First-principles data

With r2SCAN, we obtain for BeZn5SSe5 (Pm) (under an applied pressure of 0.5 GPa) a distance from Be to its farthest first-shell neighbor of 2.334 Å and a relative change in volume ΔV/V0 of -0.708 %.